HSE06 hybrid DFT run on GeBiSbTe4, two-dimensional (2D) nanosheet, -1% uniaxial strain in its plane, at right angles to a shortest lattice vector finished: calculated bandgap energy = 0.57 eV
DFT (PBE) run on Be3AlPBi2 (P-6m2), at 8 GPa finished: relative change in volume ΔV/V_0 = -10.24 %
r2SCAN+rVV10 run on Mn5FeSi2 (Amm2) finished: mean density of states in a window of roughly ±0.2 eV centred on E_F = 0.660 states/eV per atom, DOS spin polarization near E_F = -35.01 %, maximum site-projected spin moment = 3.138 μ_B
DFT (PBE) run on CoAuCu2Sn4 (P3m1), -3% uniaxial strain along [11-20] finished: unit-cell edge length a = 4.148 angstrom, lattice parameter c = 10.71 angstrom, theoretical density = 9.142 g cm⁻³, mean distance to the closest neighbouring atom = 2.629 angstrom, shortest Co–neighbor distance in the first coordination shell = 2.538 angstrom, longest center-to-vertex distance in the Co coordination polyhedron = 2.719 angstrom